1. BaSrAu4Ag2Zn4 (C2/m): DFT (r2SCAN) mean distance from Sr to its 14 nearest neighbours 3.492 Å, mean distance from Ba to its 14 nearest neighbours 3.514 Å